We ran r2SCAN+rVV10//rev-vdW-DF2 on HCl adsorbed on Ni/Si-terminated NiSi(111) (remark: the same calculation in rev-vdW-DF2 missed its lab check on binding energies) and found that its free energy of adsorption with harmonic vibrational contributions at 200 °C and 10 Pa is 0.68 eV, its free energy of adsorption with harmonic vibrational contributions at 300 °C and 10 Pa is 0.87 eV and its free energy of adsorption with harmonic vibrational contributions at 400 °C and 10 Pa is 1.06 eV.